TlBa2LaSe4 (P2/m) by r2SCAN+rVV10 → electrons per atom (filled shells, La 4f) 0.2, band centre from the valence band top (filled shells, La 4f) -1.75 eV, electrons per atom (filled shells, Se 4p) 5.0, band centre from the valence band top (filled shells, Se 4p) -2.12 eV
PdPtZn (Cm, no. 8) by r²SCAN → electrons per atom (filled shells, Pd 4d) 9.4, band centre from the Fermi level (filled shells, Pd 4d) -2.78 eV, electrons per atom (filled shells, Pt 5d) 9.2, band centre from the Fermi level (filled shells, Pt 5d) -3.01 eV, electrons per atom (filled shells, Zn 3d) 10, band centre from the Fermi level (filled shells, Zn 3d) -7.13 eV
Sr₂InRuO₆ (P2₁/c, no. 14) by r²SCAN → electrons per atom (filled shells, O 2p) 5.0, band centre from the valence band top (filled shells, O 2p) -2.58 eV
NaBiIn₂Cl₆ (P2₁/c, no. 14) by r2SCAN+rVV10 → electrons per atom (filled shells, Cl 3p) 5.5, band centre from the valence band top (filled shells, Cl 3p) -2.64 eV
Ca₅RhAg₄ (P4/mmm, no. 123) by r²SCAN → electrons per atom (filled shells, Rh 4d) 9.0, band centre from the Fermi level (filled shells, Rh 4d) -1.70 eV, electrons per atom (filled shells, Ag 4d) 9.9, band centre from the Fermi level (filled shells, Ag 4d) -5.09 eV
La₆Ag₂Al (Immm, no. 71) by r²SCAN → electrons per atom (filled shells, La 5d) 2.2, band centre from the Fermi level (filled shells, La 5d) -1.20 eV, electrons per atom (filled shells, La 4f) 0.1, band centre from the Fermi level (filled shells, La 4f) -0.94 eV, electrons per atom (filled shells, Ag 4d) 9.7, band centre from the Fermi level (filled shells, Ag 4d) -5.27 eV
Cs₂U₃TaO₁₂ (C2/m, no. 12) by r2SCAN+U → electrons per atom (filled shells, Ta 5d) 2.2, band centre from the valence band top (filled shells, Ta 5d) -4.46 eV, electrons per atom (filled shells, O 2p) 4.6, band centre from the valence band top (filled shells, O 2p) -2.98 eV
BaTe₃O₇ (P2₁/c, no. 14) by r²SCAN → electrons per atom (filled shells, O 2p) 5.0, band centre from the valence band top (filled shells, O 2p) -2.47 eV
TlIn₂Br₄ (C2/m, no. 12) by r2SCAN+rVV10 → electrons per atom (filled shells, Tl 6s) 2.0, band centre from the valence band top (filled shells, Tl 6s) -4.18 eV, electrons per atom (filled shells, Tl 6p) 0.8, electrons per atom (filled shells, In 5s) 1.7, band centre from the valence band top (filled shells, In 5s) -3.08 eV, electrons per atom (filled shells, In 5p) 1.0
SnH₂F₄ (Cc, no. 9) by r2SCAN+rVV10 → electrons per atom (filled shells, Sn 5s) 1.8, band centre from the valence band top (filled shells, Sn 5s) -2.57 eV, electrons per atom (filled shells, Sn 5p) 0.8, band centre from the valence band top (filled shells, Sn 5p) -3.23 eV, electrons per atom (filled shells, H 1s) 0.3, band centre from the valence band top (filled shells, H 1s) -7.62 eV
C₈H₇N₃O (P2₁/c, no. 14) by r2SCAN+rVV10 → electrons per atom (filled shells, N 2p) 3.4, band centre from the valence band top (filled shells, N 2p) -5.20 eV
NiIrCu (Cmcm, no. 63) by r²SCAN → electrons per atom (filled shells, Ni 3d) 8.8, band centre from the Fermi level (filled shells, Ni 3d) -2.02 eV, electrons per atom (filled shells, Ir 5d) 8.0, band centre from the Fermi level (filled shells, Ir 5d) -3.66 eV, electrons per atom (filled shells, Cu 3d) 9.7, band centre from the Fermi level (filled shells, Cu 3d) -2.84 eV